1. tetragonal NiRhTaO6 (space group P4_2nm): r2SCAN+U shortest Rh–O distance 1.91 Å, shortest Ta–O distance 1.97 Å, shortest Ni–O distance 2.00 Å
2. monoclinic Y4N2Te2S (space group C2/m): DFT-r2SCAN shortest Y–N distance 2.14 Å, shortest Y–S distance 2.85 Å, shortest Y–Te distance 3.04 Å
3. monoclinic NaInCr2O8·2H2O (space group C2/m): DFT-r2SCAN shortest O–H distance 0.98 Å, shortest Cr–O distance 1.60 Å, shortest In–O distance 2.14 Å, shortest Na–O distance 2.54 Å
4. CsCu2I3 (space group Cmcm): r2SCAN+rVV10 minimum Cu–Cu interatomic distance 2.60 Å, shortest Cu–I distance 2.63 Å, shortest Cs–I distance 3.86 Å
5. trigonal Ho2O2S (space group P-3m1): DFT-r2SCAN shortest Ho–O distance 2.25 Å, shortest Ho–S distance 2.86 Å
6. Sc6NiTe2 (space group P-62m): DFT-r2SCAN shortest Sc–Ni distance 2.62 Å, shortest Sc–Te distance 3.03 Å
7. orthorhombic Ce4NS3Cl3 (space group Cmc2_1): DFT-r2SCAN shortest Ce–N distance 2.27 Å, shortest Ce–S distance 2.84 Å, shortest Ce–Cl distance 2.94 Å
8. cubic Ba2YBiO6 (space group Pn-3): DFT-r2SCAN shortest Bi–O distance 2.09 Å, shortest Y–O distance 2.22 Å, shortest Ba–O distance 2.86 Å
9. RbFeMo2O8 (space group P-3m1): r2SCAN+U shortest Mo–O distance 1.72 Å, shortest Fe–O distance 1.99 Å, shortest Rb–O distance 3.01 Å
10. ZnHfF6 (space group Fm-3m): DFT-r2SCAN shortest Hf–F distance 2.00 Å, shortest Zn–F distance 2.02 Å
11. orthorhombic Ba3SnO4 (space group Pmn2_1): DFT-r2SCAN shortest Sn–O distance 2.04 Å, shortest Ba–O distance 2.61 Å
12. tetragonal RhTaO4 (space group I4_1md): DFT-r2SCAN shortest Ta–O distance 1.92 Å, shortest Rh–O distance 1.99 Å
13. Ruddlesden–Popper Li2SrNb2O7 (space group I4/mmm): DFT-r2SCAN shortest Nb–O distance 1.87 Å, shortest Li–O distance 2.05 Å, shortest Sr–O distance 2.75 Å
14. CrRhGeO6 (space group P42nm): r2SCAN+U shortest Ge–O distance 1.88 Å, shortest Cr–O distance 1.91 Å, shortest Rh–O distance 1.94 Å
15. orthorhombic Li5ReN4 (space group Pmmn): DFT-r2SCAN shortest Re–N distance 1.81 Å, shortest Li–N distance 2.04 Å
16. ZnCl2 (space group I-42d): r2SCAN+rVV10 shortest Zn–Cl distance 2.27 Å
17. monoclinic MnCr(PO4)2 (space group P2_1/m): r2SCAN+U shortest P–O distance 1.50 Å, shortest Mn–O distance 1.84 Å, shortest Cr–O distance 1.94 Å
18. orthorhombic TaMnP (space group Pnma): DFT-r2SCAN shortest Mn–P distance 2.33 Å, shortest Ta–P distance 2.56 Å
19. monoclinic KSbS2 (space group C2/c): r2SCAN+rVV10 shortest Sb–S distance 2.44 Å, shortest K–S distance 3.17 Å
20. Ca3MgO4 (space group Cmmm): DFT-r2SCAN shortest Mg–O distance 2.26 Å, shortest Ca–O distance 2.33 Å
21. rhombohedral Ba3Dy4O9 (space group R32): DFT-r2SCAN shortest Dy–O distance 2.21 Å, shortest Ba–O distance 2.65 Å
22. orthorhombic LiN (space group Immm): DFT-r2SCAN minimum N–N interatomic distance 1.26 Å, shortest Li–N distance 2.04 Å
23. LiMnVO4 (space group Cmcm): r2SCAN+U shortest V–O distance 1.69 Å, shortest Li–O distance 1.94 Å, shortest Mn–O distance 2.13 Å
24. rhombohedral CaUO4: DFT-r2SCAN shortest U–O distance 1.97 Å, shortest Ca–O distance 2.41 Å